Calculated properties

Mo$_{2}$Co$_{5}$NiAl$_{4}$ [I4/mmm, tetragonal] | GGA-PBEsol | elastic constant C33: 262.8 GPa | elastic constant C44: 167.9 GPa | Poisson's ratio (Hill average): 0.279 | longitudinal speed of sound in a polycrystal: 6.910 km/s | transverse speed of sound in a polycrystal: 3.829 km/s | elastic Debye temperature: 559.1 K
Tl8Al [I4/mmm] | r²SCAN | elastic constant C33: 41.20 GPa | elastic constant C44: 6.91 GPa | Poisson's ratio (Hill average): 0.430
Cd$_{6}$SnSSe$_{6}$ [R3m, rhombohedral] | r²SCAN | elastic constant C33: 107.4 GPa | elastic constant C44: 32.66 GPa | Poisson's ratio (Hill average): 0.304 | longitudinal speed of sound in a polycrystal: 4.055 km/s | transverse speed of sound in a polycrystal: 2.150 km/s | elastic Debye temperature: 251.1 K
La$_{2}$CrAlO$_{6}$ [P4/mmm, tetragonal] | GGA-PBEsol (remark: not the ground state) | elastic constant C33: 398.6 GPa | elastic constant C44: 116.4 GPa | largest spin moment on one atom: 2.322 μB | Poisson's ratio (Hill average): 0.248 | longitudinal speed of sound in a polycrystal: 7.413 km/s | transverse speed of sound in a polycrystal: 4.291 km/s
Na2InAlS4 [I-4], on the lattice of Na2InAlSe4 | GGA-PBEsol | elastic constant C33: 19.19 GPa | elastic constant C44: 18.89 GPa | Poisson's ratio (Hill average): 0.201 | longitudinal speed of sound in a polycrystal: 3.842 km/s | transverse speed of sound in a polycrystal: 2.350 km/s | elastic Debye temperature: 255.1 K
Al$_{4}$Co$_{5}$ [I4/mmm, tetragonal], on the lattice of Fe4Co5 | r²SCAN | elastic constant C33: 267.4 GPa | elastic constant C44: 162.4 GPa | largest spin moment on one atom: 1.601 μB | Poisson's ratio (Hill average): 0.267 | longitudinal speed of sound in a polycrystal: 7.214 km/s | transverse speed of sound in a polycrystal: 4.068 km/s
RbBrF$_{6}$ [R$\bar{3}$m, rhombohedral], on the lattice of CsBrF6 | r²SCAN | elastic constant C33: 19.76 GPa | elastic constant C44: 0.97 GPa | Poisson's ratio (Hill average): 0.366 | longitudinal speed of sound in a polycrystal: 1.841 km/s | transverse speed of sound in a polycrystal: 0.847 km/s | elastic Debye temperature: 107.6 K
La$_{2}$Au$_{6}$Tl [P$\bar{3}$m1, trigonal] | r²SCAN | elastic constant C33: 137.7 GPa | elastic constant C44: 31.48 GPa | Poisson's ratio (Hill average): 0.402 | longitudinal speed of sound in a polycrystal: 2.917 km/s | transverse speed of sound in a polycrystal: 1.180 km/s | elastic Debye temperature: 139.8 K